Calculated properties

Q: What does HSE give for As1 Ge1 (I4mm, tetragonal)?
A: The DOS near E_F (about ±0.4 eV) is 0.251 states/eV per atom and the largest normal-mode wavenumber at the simulation cell's Brillouin-zone center is 244.3 1/cm.